First-principles data

Task: estimate the MACE-MPA-0 (machine-learned potential) result for BaPbHf2O6 [Pmm2, No. 25].
Answer: bulk modulus B0 153 GPa

Q: What does PET-OMAD-S (machine-learned potential) give for YAlN2 [R-3m, No. 166]?
A: The bulk modulus B0 is 200 GPa.